DFT results

| crystal | symmetry | system | theory | remark | result |
|---|---|---|---|---|---|
| WAl12 | Im-3 | Sn substituting for Al, 1 in 24 | r2SCAN meta-GGA | doubtful | substitution energy 0.63 eV |
| MgCuAgI4 | I-4 | - | PBEsol+U | doubtful: it includes the strain energy of another functional's geometry | energy of mixing from MgCu2I4 and MgAg2I4 in the I-42m structure -0.911 meV/atom |
| La2InSi2 | P4/mbm | neutral La-on-In antisite, 30-atom cell | r2SCAN meta-GGA | - | density of states within about 0.4 eV of the Fermi level 0.482 states/eV per atom |
| FeBi2F8 | C2/m | - | r²SCAN+rVV10 | doubtful | hole mass (harmonic mean over directions) 7.000 m_e |
| L21 AlFeCo2 | - | substitutional Ge on the Fe site, 1 in 8 | HSE06 hybrid DFT | - | substitution energy 0.75 eV |
| orthorhombic Ga2BN3 | Imm2, #44 | (100) facet, 8.8 Å film | r²SCAN+rVV10 | - | electron affinity 3.35 eV |
| tetragonal ordered GaAs0.8Sb0.2 | I-4m2, #119 | (100) facet, 4.1 Å film | HISS | - | electron affinity 3.53 eV |
| cubic cesium thorium iodide (Cs2ThI6) | Fm-3m, #225 | - | DFT (PBEsol) | - | computed band gap 2.94 eV |
| RbNbOI4 | P-1 | - | HSE06+D3(BJ) | - | computed band gap 1.15 eV |
| orthorhombic intermetallic TiPt5 | Cmmm, #65 | (100) facet, 5.8 Å film | TM | - | work function 5.11 eV |
| tetragonal intermetallic Nb3Cu2 | I4/mmm, #139 | substitutional W on the Nb site (next to 2 Cu and 12 Nb), 1 in 15 | rMS-RPBEl | doubtful: it includes the strain energy of another functional's geometry | substitution energy -0.10 eV |
| monoclinic tin selenide (SnSe3) | P2_1/m, #11 | (010) facet, 8.2 Å film | DFT (PBEsol) | - | computed band gap 0.00 eV |
| tetragonal GaIn5P4As2 | P-4m2, #115 | neutral In vacancy defect (next to 4 As), 24-atom cell, from the pure elements | DFT (PBEsol) | - | formation energy 3.23 eV |
| tetragonal intermetallic IrRh4In5 | P4/mmm, #123 | - | MACE-MPA-0 (machine-learned potential) | - | formation energy -0.37 eV/atom |
| orthorhombic ordered Mg0.4Zn0.6S | Imm2, #44 | (100) facet, 5.8 Å film | DFT-LDA | - | computed band gap 2.56 eV |
| hexagonal intermetallic Rh2Al5 | P6_3/mmc, #194 | substitutional Pd on the Al site (next to 8 Al and 4 Rh), 1 in 20 | PET-MAD-S 1.6 (machine-learned potential) | - | substitution energy -0.29 eV |